DFT results

[HISS] O vacancy near the interface of a nitrogen-treated SiO2 layer on Si(110), d = 3.4 Å from interface 1 into a-SiO2, local coordination 2 × Si (remark: one site in one model; a metastable level in HSE06; the same calculation in HSE06 missed its lab check): Et − Ev (+2/+1), Si = 0.21 eV